First-principles data

CsNaMgPb (Ama2) by DFT (r2SCAN) → formation energy from the elements -0.15 eV/atom